Simulation summary

YAB (YAl₃(BO₃)₄) [R32] by r²SCAN, Reuss's bound, as under hydrostatic pressure → compression modulus 197 GPa